| crystal | system | method | remark | ¹¹⁵In NMR quadrupolar coupling parameter C_Q [MHz] |
|---|---|---|---|---|
| amorphous InGaZnO4 of low density (5.53 g/cm³) | In atom (bonded to 4 O; 3.29 Å from the defect) at an O vacancy holding one H (charge -1; as H on metal; the missing O was bonded to 1 In, 1 Ga and 2 Zn; nearest metals Ga at 1.9 Å, Zn at 2.0 Å, In at 2.2 Å, Zn at 2.7 Å and Ga at 3.5 Å) | LAK on r2SCAN geometries | such values missed their lab check, which had only other elements; a learned potential made the glass; it may ionize in a larger cell; metals trap two of the electrons, and in HSE06 such forms are almost never as stable as charge +1 | -192 |